Task: estimate the r2SCAN+rVV10 result for TlF (Pbcm).
Answer: calculated Eg^dir (with SOC) 3.17 eV

Task: estimate the DFT (r2SCAN) result for Pb3Zr2TiO9 (Cm).
Answer: calculated Eg^dir (with SOC) 3.18 eV